First-principles data

an N dangling bond (backed by two Si) with added Cl near the interface of nitrided SiO2 on Si(001) (2.0 Å into the a-SiO2 from interface 2) was studied in r2SCAN (remark: one site in one model; shallow levels aren't counted; a lower structure may be missing), where its q for all EF within the Si band gap equals 0.00 e. interstitial Si near the interface of HfO2/SiO2 on Si(001) (2.5 Å into the amorphous HfO2 from interface 2, the first interface of SiO2 with HfO2, bonded to 1 Hf + 3 O at charge +2, bonded to 1 Hf + 3 O at charge 0) was studied in HISS (remark: one site in one model; shallow levels aren't counted; includes a wider rearrangement of the stack), where its q for all EF within the Si band gap equals 2 e. Within r2SCAN, a dangling bond on twofold Si-coordinated N with F added near the Si3N4/Si(001) interface (1.4 Å into the a-Si3N4 from interface 2) (remark: one site in one model; shallow levels aren't counted; a lower structure may be missing) is found to have a q for all EF within the Si band gap of 0.00 e. an O vacancy with added S near the interface of Si4O5N2 on Si(001) (0.3 Å into the amorphous Si4O5N2 from interface 1) was studied in HSE06 (remark: one site in one model; shallow levels aren't counted), where its q for all EF within the Si band gap equals 0.00 e.